Simulation summary

r2SCAN meta-GGA run on LaTmO3 [Pnma, no. 62] finished: modulus of rigidity (G) = 74 GPa, modulus of elasticity = 192 GPa
r2SCAN meta-GGA run on Ti4MoCo3 [P4/mmm, no. 123] finished: bulk modulus K = 161 GPa
r²SCAN+rVV10 run on Sc5Tl2Bi2 [Cmce, no. 64] finished: transport spin polarisation Pt (negative for minority spin) = 91 %, RMS Fermi velocity vF,rms = 1.38 10⁵ m/s, smallest unscreened plasma frequency for any polarisation direction = 0.76 eV, ρλ product = 72.0 10⁻¹⁶ Ω m², ρλ along the best axis = 55.3 10⁻¹⁶ Ω m², resistivity–mean free path product along the least favorable axis = 110.6 10⁻¹⁶ Ω m²
r²SCAN+rVV10 run on ZnInGaTe4 [I-4, no. 82] finished: modulus of rigidity (G) = 20 GPa, modulus of elasticity = 50 GPa
Boltzmann equation in r²SCAN+U, with Ba's mass set to 19 run on barium nickel fluoride [Cmc2_1, no. 36], temperature: 300, grain: 20, mass of: Ba, mass: 19.0 (remark: without scattering by spins) finished: directionally averaged κL at 300 K from the r2SCAN+U phonon BTE with one element's mass altered = 2.19 W/m-K, lattice thermal conductivity along the most conductive direction at 300 K from the Boltzmann transport equation (r2SCAN+U, atomic mass of one element changed) = 2.77 W/m-K, lowest directional κL at 300 K (r2SCAN+U, phonon BTE, one element's mass altered) = 1.59 W/m-K, ratio of highest to lowest directional lattice thermal conductivity at 300 K from the Boltzmann transport equation with r2SCAN+U and a modified atomic mass for one element = 1.74, average isotopically pure lattice thermal conductivity at 300 K (BTE, r2SCAN+U, atomic mass of one element modified) = 2.19 W/m-K, κ_lat(300 K) along the a axis from the BTE with r2SCAN+U force constants and mass substitution on one element = 2.77 W/m-K
revTPSS run on Pd4Ag3 [R-3m] finished: density = 11.59 g/cm3, electronic DOS g(EF) = 0.80 per eV per atom
HSE06+D3 run on Bi4SnS7 [P-3m1, no. 164] finished: magnetic moment = 0.00 μB/atom
r²SCAN+rVV10 run on Sr6Nb2O11 [P1] finished: density = 5.10 g/cm3, decomposition energy ΔEd (compound minus competing phases) = -8 meV atom⁻¹, cohesive energy per atom = 6.18 eV per atom
strained cells' levels (r²SCAN, without spin-orbit coupling) run on LiGaSi [F-43m, no. 216] finished: deformation potential constant E1 for electrons = 3.6 eV
r²SCAN+rVV10 run on MgBeGe2As4 [I-4, no. 82] finished: bulk modulus K = 69 GPa
r²SCAN+rVV10 run on ZnBeTe2 [I-42d], temperature: 300 finished: r2SCAN BTE lattice thermal conductivity along c at 300 K = 15.85 W/m-K
r2SCAN meta-GGA run on Ni2InO4 [Fd-3m, no. 227] finished: density = 6.43 g/cm3, decomposition energy ΔEd (compound minus competing phases) = 63 meV atom⁻¹, cohesive energy per atom = 4.63 eV per atom, electronic DOS g(EF) = 0.45 per eV per atom